Simulation summary

According to rVV10, K2ThBr6 [P-31m] (+2% uniaxial strain along [11-20]) has an energy relative to the unstrained cell of 0.586 meV/atom and a uniaxial stress, positive in tension of 0.251 GPa.

At the PBEsol level, Sc$_{2}$InAl$_{2}$N$_{5}$ [R-3m, no. 166] (-3.6% biaxial strain in the (0001) plane) shows an energy relative to the unstrained cell of 47.97 meV/atom and a mean in-plane stress, positive in tension of -21.76 GPa.

At the PBEsol level, Bi$_{5}$SbWO$_{12}$ [P1, no. 1] (+4.5% biaxial strain in the (010) plane) shows an energy relative to the unstrained cell of 21.25 meV/atom and a mean in-plane stress, positive in tension of 4.351 GPa.

According to LDA, Sc2TeSe3 [P1] (-4.5% biaxial strain in the (010) plane, other dimensions held) has an energy relative to the unstrained cell of 39.62 meV/atom and a mean in-plane stress, positive in tension of -6.522 GPa.

At the rVV10 level, HRhS$_{2}$ [Pmn2$_{1}$, no. 31] (-1% biaxial strain in the (010) plane) shows an energy relative to the unstrained cell of 1.673 meV/atom and a mean in-plane stress, positive in tension of -1.661 GPa.

At the r2SCAN level, Cd4HgTe5 [R3m] (+4.5% shear strain between [11-20] and [0001]) shows an energy relative to the unstrained cell of 2.711 meV/atom and a shear stress of 0.547 GPa.

According to SCAN, Fe4HfSi3 [P4/mmm] (-1% biaxial strain in the (001) plane) has an energy relative to the unstrained cell of 7.203 meV/atom and a mean in-plane stress, positive in tension of -4.985 GPa.

According to PET-OMAD-S (machine-learned potential), Be$_{3}$ZnSeTe$_{3}$ [Pm, no. 6] (+2% biaxial strain in the (100) plane, other dimensions held) has an energy relative to the unstrained cell of 7.672 meV/atom and a mean in-plane stress, positive in tension of 2.670 GPa.

According to r2SCAN+D3(BJ), orthorhombic zinc silicon nitride (+1% biaxial strain in the (001) plane, other dimensions held) has an energy relative to the unstrained cell of 3.353 meV/atom and a mean in-plane stress, positive in tension of 5.167 GPa.

At the N12 level, AgAlSiS$_{4}$ [I-4, no. 82] (+1% biaxial strain in the (001) plane, other dimensions held) shows an energy relative to the unstrained cell of 0.690 meV/atom and a mean in-plane stress, positive in tension of 0.855 GPa.

At the SevenNet-0 (machine-learned potential) level, Li2GeSe2Te [Imm2] (+3% biaxial strain in the (001) plane, other dimensions held) shows an energy relative to the unstrained cell of 7.407 meV/atom and a mean in-plane stress, positive in tension of 1.422 GPa.

At the PET-OMat-S (machine-learned potential) level, CaCrMnP$_{2}$ [I-4m2, no. 119] (+3% biaxial strain in the (100) plane) shows an energy relative to the unstrained cell of 8.599 meV/atom and a mean in-plane stress, positive in tension of 2.791 GPa.

At the PBEsol level, In$_{2}$TiF$_{6}$ [C2/m, no. 12] (+3% shear strain between [001] and [010]) shows an energy relative to the unstrained cell of 0.149 meV/atom and a shear stress of 0.091 GPa.

At the r2SCAN+D3(BJ) level, Al$_{4}$P$_{2}$AsSb [R3m, no. 160] (+3% biaxial strain in the (0001) plane, other dimensions held) shows an energy relative to the unstrained cell of 22.88 meV/atom and a mean in-plane stress, positive in tension of 5.022 GPa.

At the PET-MAD-S 1.6 (machine-learned potential) level, MgCdTe$_{2}$ [P-4m2, no. 115] (+1.5% biaxial strain in the (001) plane) shows an energy relative to the unstrained cell of 1.360 meV/atom and a mean in-plane stress, positive in tension of 0.440 GPa.

At the GFN1-xTB (tight binding) level, wurtzite aluminum monophosphide (+0.8% biaxial strain in the (0001) plane) shows an energy relative to the unstrained cell of 1.318 meV/atom and a mean in-plane stress, positive in tension of 1.182 GPa.

According to r2SCAN, CaMgSe2 [P4/mmm] (-1.5% biaxial strain in the (100) plane) has an energy relative to the unstrained cell of 4.254 meV/atom and a mean in-plane stress, positive in tension of -1.922 GPa.

According to r2SCAN, Ge5SSeTe3 [Cm] (-1% equibiaxial strain in (001)) has an energy relative to the unstrained cell of 0.877 meV/atom and a mean in-plane stress, positive in tension of -0.560 GPa.

At the PBEsol level, K$_{3}$In$_{2}$Br$_{5}$ [I4/mmm, no. 139] (+2.25% shear strain between [110] and [001]) shows an energy relative to the unstrained cell of 0.200 meV/atom and a shear stress of 0.083 GPa.

According to r2SCAN+D3(BJ), GaGeP [P3m1, no. 156] (+1.5% shear strain between [0001] and [11-20]) has an energy relative to the unstrained cell of 0.751 meV/atom and a shear stress of 0.769 GPa.

At the r2SCAN level, GeSi7 [Pmm2] (+3% uniaxial strain along [001]) shows an energy relative to the unstrained cell of 7.543 meV/atom and a uniaxial stress, positive in tension of 4.054 GPa.

According to LDA, CaMg$_{2}$H$_{6}$ [P4/mmm, no. 123] (+0.8% biaxial strain in the (110) plane) has an energy relative to the unstrained cell of 0.424 meV/atom and a mean in-plane stress, positive in tension of 0.902 GPa.

At the PET-OMAD-S (machine-learned potential) level, rhombohedral Al4C3 [R-3m] (+0.75% biaxial strain in the (11-20) plane) shows an energy relative to the unstrained cell of 1.290 meV/atom and a mean in-plane stress, positive in tension of 2.416 GPa.

At the r2SCAN level, Ga$_{3}$P$_{2}$As [I-4m2, no. 119] (-3% biaxial strain in the (001) plane) shows an energy relative to the unstrained cell of 18.48 meV/atom and a mean in-plane stress, positive in tension of -4.752 GPa.